Relaxed structures from a DFT study of the aqueous cleavage of the Si-H bond of SiH2(NH2)-H (a cluster model of hydrogen-rich nitride or polysilazane) by F⁻; 3 further explicit waters

They can include metastable forms and fragments. Learned potentials proposed many of the starting structures.

The reactants' complex (1 F, 11 H, 1 N, 3 O and 1 Si atoms, charge -1, singlet), relaxed in B3LYP-D4 in a continuum of water:
17
pbc="F F F"
N 0.813 1.5 0.446
Si 1.349 1.659 2.086
H 0.648 2.814 2.7
F -1.175 -1.859 -0.624
O 1.331 -1.25 -0.831
O -1.899 0.506 0.295
O -2.22 -2.305 -2.942
H 0.922 2.315 -0.159
H 1.124 0.658 -0.055
H 2.814 1.878 2.257
H 0.992 0.409 2.801
H 0.372 -1.52 -0.736
H 1.81 -1.797 -0.192
H -1.018 0.941 0.38
H -1.673 -0.399 -0.045
H -2.374 -1.434 -3.334
H -1.816 -2.116 -2.047

The products' complex (1 F, 11 H, 1 N, 3 O and 1 Si atoms, charge -1, singlet), relaxed in B3LYP-D4 in a continuum of water:
17
pbc="F F F"
N 0.355 1.907 -0.272
Si 0.294 0.13 -1.535
H 1.976 0.207 2.542
F 0.401 -1.119 -2.736
O -1.633 0.208 1.765
O -0.847 -3.231 -0.517
O -0.54 -0.66 -0.407
H -0.583 2.242 -0.038
H 0.835 1.724 0.613
H 1.779 0.249 -1.439
H -0.395 1.061 -2.477
H -1.177 -0.104 0.908
H -0.905 0.413 2.369
H 0.847 2.681 -0.728
H -1.118 -3.473 0.379
H 1.429 -0.015 2.061
H -0.718 -2.22 -0.487

An intermediate (1 F, 11 H, 1 N, 3 O and 1 Si atoms, charge -1, singlet), relaxed in B3LYP-D4 in a continuum of water:
17
pbc="F F F"
N 0.536 -1.32 -0.519
Si 0.927 0.412 -1.584
H -0.554 0.493 -1.761
F -1.302 -0.987 1.586
O 0.589 0.595 2.435
O -3.016 0.509 0.398
O 1.701 0.888 -0.138
H 1.382 -1.745 -0.128
H -0.14 -1.2 0.263
H 1.26 1.742 -2.289
H 1.618 -0.479 -2.565
H -0.163 -0.007 2.183
H 1.041 0.742 1.577
H 0.131 -2.011 -1.157
H -3.729 0.666 1.032
H 2.081 1.776 -0.215
H -2.361 -0.077 0.883

An intermediate (1 F, 11 H, 1 N, 3 O and 1 Si atoms, charge -1, singlet), relaxed in B3LYP-D4 in a continuum of water:
17
pbc="F F F"
N 0.256 -1.189 0.278
Si 0.422 0.04 1.532
H -0.759 0.878 1.888
F 0.594 1.309 0.035
O 2.536 0.976 -1.744
O -2.388 -1.203 -0.607
O -1.668 1.415 -1.442
H 0.675 -0.993 -0.631
H 0.49 -2.14 0.562
H 1.75 0.581 1.95
H 0.267 -0.966 2.687
H 1.83 1.1 -1.063
H 3.302 0.657 -1.246
H -1.46 -1.252 -0.229
H -2.972 -1.188 0.167
H -0.832 1.438 -0.923
H -2.044 0.538 -1.214

An intermediate (1 F, 11 H, 1 N, 3 O and 1 Si atoms, charge -1, singlet), relaxed in B3LYP-D4 in a continuum of water:
17
pbc="F F F"
N -1.035 -0.623 -0.549
Si -0.863 -0.984 1.442
H 0.471 -1.566 1.141
F -0.702 -1.282 3.148
O 2.656 -0.858 -0.781
O 1.045 1.092 -1.391
O -0.163 2.875 0.071
H -0.991 -1.488 -1.096
H -0.278 0.011 -0.911
H -1.011 0.482 1.64
H -2.076 -1.834 1.329
H -0.613 2.34 0.741
H 2.161 -1.348 -0.107
H -1.932 -0.183 -0.777
H 2.034 -0.092 -1.041
H 0.31 2.192 -0.519
H 0.987 1.265 -2.342

An intermediate (1 F, 11 H, 1 N, 3 O and 1 Si atoms, charge -1, singlet), relaxed in B3LYP-D4 in a continuum of water:
17
pbc="F F F"
N -1.888 1.553 -0.981
Si -1 -0.119 -0.152
H -1.935 -0.941 -1.075
F -0.03 1.1 0.838
O 2.464 -1.868 0.472
O 2.644 0.91 0.877
O -0.156 -1.52 0.582
H -2.896 1.578 -0.807
H -1.752 1.596 -1.994
H -2.04 -0.022 0.967
H 0.085 0.022 -1.213
H 1.464 -1.762 0.495
H 2.667 -2.147 -0.433
H -1.492 2.411 -0.587
H 1.667 1.036 0.858
H -0.539 -1.773 1.434
H 2.738 -0.055 0.719

An intermediate (1 F, 11 H, 1 N, 3 O and 1 Si atoms, charge -1, singlet), relaxed in B3LYP-D4 in a continuum of water:
17
pbc="F F F"
N 1.17 0.087 0.439
Si -0.245 0.01 1.916
H -1.214 -0.096 -1.694
F -1.344 -0.053 3.241
O 0.377 -2.012 -1.689
O 0.182 1.962 -1.801
O -1.476 -0.052 0.8
H 1.155 -0.745 -0.167
H 2.104 0.15 0.854
H 0.43 -1.244 2.341
H 0.291 1.327 2.346
H -0.299 -1.262 -1.719
H -0.087 -2.735 -1.24
H 1.053 0.897 -0.186
H -0.379 2.678 -1.464
H -1.3 -0.062 -0.189
H -0.418 1.149 -1.79
